Computed values

Task: estimate the rev-vdW-DF2 result for the band of the skeletal bend at N bonded to two C and Si (mixed with the skeletal bend at SiH2 bonded to N and O; N-Si stretch of SiH2 bonded to N and O; the 2nd highest in wavenumber of 3 such; one mode per cell) at the reacting site before the step O-SiH2(NEt2)* + H2O → O-SiH2(OH)* + HNEt2 (earlier: SiH2(NEt2)2 binds at O-H and loses NEt2 as HNEt2) on amorphous InGaZnO4 with 6.9 OH per nm² (1.2 nm² cell) (remark: such values missed their lab check in r2SCAN+rVV10; one small patch, and a learned potential made the glass).
Answer: vibrational frequency in the harmonic approximation 401 cm-1

Task: estimate the rev-vdW-DF2 result for Ru(acac)3 adsorbed on Al-terminated RuAl(100) precovered with 1.9 CH3CH(CH2)CH3 per nm² (1.61 nm² cell, acac: acetylacetonate) (remark: this method missed its lab check on clean surfaces).
Answer: adsorption energy ΔE_ads (exothermic negative) -3.66 eV and weakening of adsorption relative to the clean surface (positive if weaker) -0.18 eV

Task: estimate the optB88-vdW//rev-vdW-DF2 result for a CH overlayer on the Al/Cu-terminated η2-CuAl(001) surface, indexed with b < c < a (slab cell with a surface area of 1.23 nm²) (remark: not checked against measurements; the surface itself rearranges; at best metastable in rev-vdW-DF2; lies above a mixture of thinner and denser layers in rev-vdW-DF2).
Answer: average formation energy per adsorbed species at 10.6 per square nanometre, relative to CH4 and H2 in the gas phase 1.85 eV

Task: estimate the RPBE//rev-vdW-DF2 result for the reaction 1/2 [ScI3]2(g) + 5/2 SiH3CH3(g) → ScSi(s) + 3/2 SiI2(g) + 5/2 H2(g) + 5/2 CH4(g) (remark: this method missed its lab check, putting depositions too far uphill).
Answer: electronic energy of reaction 2.35 eV, reaction free energy ΔG(T = 200 °C, p_i = 1 bar for each gas) 0.37 eV, reaction free energy ΔG(T = 300 °C, p_i = 1 bar for each gas) -0.03 eV and reaction free energy ΔG(T = 400 °C, p_i = 1 bar for each gas) -0.43 eV

Task: estimate the r2SCAN+rVV10 result for the etch step (*Si)SiF3 + H2O(g) → *SiH + SiF3(OH)(g) (H2O breaking the last Si-Si back bond; once the site has reacted with 2 F2) on Si(110) with a single fluorine atom chemisorbed on each first-layer silicon atom (A_cell = 1.25 nm²) (remark: so low a frequency is only rough).
Answer: transition-state imaginary frequency ν‡ (lower limit) 88 cm-1

Q: What does r2SCAN+rVV10//rev-vdW-DF2 give for adsorbed CH3OH on Mo(321) with preadsorbed Cl at 7.2 atoms/nm² (slab cell with a surface area of 1.11 nm²) (remark: the same calculation in rev-vdW-DF2 missed its lab check on clean surfaces)?
A: The adsorption energy ΔE_ads (exothermic negative) is -1.15 eV and the weakening of adsorption relative to the clean surface (positive if weaker) is 0.05 eV.

Task: estimate the G0W0@ωB97X-D3(BJ)//ωB97X-D3(BJ) result for gaseous Mo(allyl) (name: (allyl)molybdenum) (remark: not checked against measurements).
Answer: ionization energy of occupied level 7, counted from the highest, degenerate levels grouped 8.8 eV, ionization energy of occupied level 8, counted from the highest, degenerate levels grouped 10.1 eV, ionization energy of occupied level 9, counted from the highest, degenerate levels grouped 12.3 eV, ionization energy of occupied level 10, counted from the highest, degenerate levels grouped 12.9 eV, ionization energy of occupied level 11, counted from the highest, degenerate levels grouped 13.8 eV and ionization energy of occupied level 12, counted from the highest, degenerate levels grouped 15.4 eV

Q: What does PBEsol (partly with r2SCAN force constants) + T-matrix give for interstitial Al in beta-Ga2O3 (C2/m) (charge +3) (remark: not checked against measurements; the defect's scattering is probably a little low; a charged defect's resonance can depend on the cell's size)?
A: The lowest frequency of resonant phonon scattering, identified from phase shifts, sharp or broad is 2.6 THz.

Task: estimate the HSE06 ΔSCF on r2SCAN geometries result for an O atom (of a hydroxyl; neighbours Zn at 2.01 Å (which has 4 O), Zn at 2.01 Å (5 O), Zn at 2.04 Å (4 O); H at 0.971 Å; 0.97 Å from the defect) at interstitial H (charge +1; as a hydroxyl; nearest metals Zn at 2.2 Å, Zn at 2.3 Å, Zn at 2.5 Å, Zn at 2.7 Å and Zn at 2.7 Å) in a-In-Zn-O (cation ratio In:Zn = 1:3) (remark: a learned potential made the glass; without the cell's charged background, about 0.2 eV higher per unit of positive charge).
Answer: ΔE_B(O 1s) with respect to the pristine-film O average 1.75 eV

Task: estimate the DFT (PBEsol) result for random substitution of rhodium by copper in Rh (Fm-3m, cubic) (N_defects/N_sites = 2.9/100).
Answer: smallest nearest-neighbour separation between copper atoms 2.60 Å, closest Cu···Rh contact 2.64 Å and smallest nearest-neighbour separation between rhodium atoms 2.64 Å

Q: What does DFT (r2SCAN) give for In diffusion by exchange with a vacancy in Ti3SiC2 (P6_3/mmc, hexagonal) (occupying the Si lattice site, associated with a missing Si atom) (remark: this method missed its lab check)?
A: The diffusion activation energy at constant vacancy concentration is 0.94 eV.

Task: estimate the RPBE//rev-vdW-DF2 result for atomic Cl adsorbed on Si-terminated NiSi2(111) precovered with 13.0 Si per nm² (slab cell with a surface area of 1.15 nm²) (remark: the same calculation in rev-vdW-DF2 missed its lab check on clean surfaces).
Answer: adsorption energy ΔE_ads (exothermic negative) -3.14 eV and weakening of adsorption relative to the clean surface (positive if weaker) 0.08 eV

Task: estimate the hybrid DFT (HSE06) result for F on N's site next to Zn on Ga's site in wurtzite GaN (P63mc) (in its lowest form at each charge) (remark: not checked against measurements).
Answer: (+/-) defect level above the top of the valence band 3.17 eV, pressure dependence of the (+1/-1) level above E_V, d(E_T − E_V)/dP 0 meV/GPa and d(E_C − E_T)/dp, +1/-1 level 38 meV/GPa

Q: What does PBE0-D3(BJ)/SMD//B3LYP-D4 give for Al–P bond cleavage in AlCl2(H2O)-PH2 (a cluster model of AlP) by HF in aqueous solution (3 additional explicit water molecules, 1 M etchant, pathway in which the metal first binds the incoming group) (remark: this method missed its lab check; in ωB97M-V/SMD it lies below a neighboring minimum, so is no barrier from that side; includes the metal's uptake of water; the metal may hold too few waters)?
A: The Gibbs energy ΔG of the Al–P bond-breaking transition state TS3 at 25 °C referenced to infinitely separated reactants is -84.2 kJ/mol.

Q: What does HSE06 on r2SCAN+rVV10 geometries give for layered hexagonal (held flat) ZnO with Ce on 2.08% of the cation sites and compensating vacancies on 2.08% of the cation sites (stress-free, one quasi-random Zn46CeO48 cell) (remark: this method missed its lab check)?
A: The theoretical bandgap (counting any defect levels) is 2.7 eV.

Task: estimate the r2SCAN ΔSCF on HSE06 geometries result for a Si atom (bonded to 4 O at 1.61 to 1.63 Å; 2.3 Å from the defect's centre; 4.2 Å into the amorphous SiO2 from the interface) at an O vacancy (charge +2; 6.2 Å into the amorphous SiO2 from the interface) in a stack of monoclinic-phase (001) HfO2 on top of a-SiO2 (remark: atoms' shifts narrowly missed their lab check; one small model of the interface; includes a wider rearrangement of the stack; not converged with the cell's size; the frozen core made Si's shifts 12% too large in test molecules).
Answer: Si 2p binding energy shift with respect to the same atom without the defect 0.58 eV